Simulation summary

When an In atom (neighbours O at 2.12, 2.14, 2.15, 2.19 and 2.56 Å; H at 1.82 Å; nearest metal In at 3.13 Å; 1.82 Å from the defect) at interstitial H (charge -1; as H on metal; nearest metals In at 1.8 Å, In at 1.9 Å, Ga at 3.1 Å, In at 3.2 Å and In at 3.4 Å) in indium gallium oxide (amorphous, 3 In per 1 Ga) is calculated with r2SCAN ΔSCF (remark: not checked against measurements; a learned potential made the glass; usually not the lowest form at this charge; includes a lasting rearrangement of the glass; without the cell's charged background, about 0.2 eV higher per unit of positive charge), the XPS chemical shift ΔE_b of the In 3d level relative to its mean in the defect-free film is -0.13 eV. We ran ωB97X-D3(BJ) on the reactant complex of the gas-phase reaction Hf(CH3O)(MeCp)2(CH3) + Si(OH)(NH2)3 → Hf(OSi(NH2)3)(MeCp)2(CH3) + CH3OH (singlet; second reactant: a molecular model of a silanol on nitride; surface modeled: silicon nitride) and found that its r_H–O (bond formed during the reaction) is 1.82 Å and its H-O MBO (bond formed on reaction) is 0.06. When wurtzite SiC, 180° domain wall, (10-10) wall plane (zigzag IDB*) is calculated with RPA@r2SCAN on r2SCAN+rVV10 geometries (remark: not checked against measurements; in a short cell, with convergence untested), the domain wall energy is 498 mJ/m² and the DW migration barrier (whole wall, one step) is 1050.0 mJ/m². When NCCN* dissociation to 2 CN* on Mo(321) is calculated with rev-vdW-DF2 (remark: not checked against measurements), the reaction energy E_rxn, non-interacting separate adsorbates is -1.31 eV. When a Ni(CH2CHCH2)2/purge/SiH3N(CH3)2/purge thermal ALD cycle for Ni2Si on δ-Ni2Si(100) (Ni-terminated, axes ordered b < a < c) (doses: 10 Pa for 2 s then 100 Pa for 10 s, with 5 s purges) is calculated with a mean-field microkinetic model on r2SCAN+rVV10//rev-vdW-DF2 (worse than guessing on published processes) (remark: this model missed its lab check; growth from the precursor alone may be false; the precursor already loosens a ligand as it lands; the model has no sink for the precursor's carbon, so any that stays limits growth; saturation is unsure, as dense layers rebuild the surface; unlimited, CVD-like growth from an endless supply of gas, off the film's composition, with solid C favoured; the amount may depend on the film's assumed reach), the net growth per cycle (GPC) of Ni at 200 °C is 44 atoms/nm², the net growth per cycle (GPC) of Si at 200 °C is 87 atoms/nm², the net growth per cycle (GPC) of Ni at 300 °C is 460 atoms/nm² and the net growth per cycle (GPC) of Si at 300 °C is 920 atoms/nm². We ran r2SCAN+rVV10//rev-vdW-DF2 on the reaction IrH(PF3)* → IrH* + PF3* on Al/Ir-terminated IrAl(110) (remark: this method puts whole depositions too far uphill) and found that its reaction energy E_rxn, non-interacting separate adsorbates is 0.31 eV. When interstitial H in 1T-HfS2 [P-3m1] (in the growth that favours it most, with chemical potentials relative to the elements of -0.71 eV for H) is calculated with r2SCAN+rVV10 with HSE06 band edges (remark: not checked against measurements), the formation energy (charge +1, Fermi level at VBM) is 0.05 eV, the formation energy (charge -1, Fermi level at VBM) is 3.25 eV and the defect formation energy E^f for a mid-gap Fermi level is 0.98 eV. When the etch step HBr(g) → Br (on 1 Ti) + H (on 1 O) (HBr splitting its H-Br bond, starting over Ti and O) on bare tetragonal SrTiO3(001), TiO2-ended (1.21 nm² cell) is calculated with r2SCAN+rVV10 (remark: not checked against measurements; no saddle was found), the reaction barrier with respect to the path's starting point is 0.00 eV.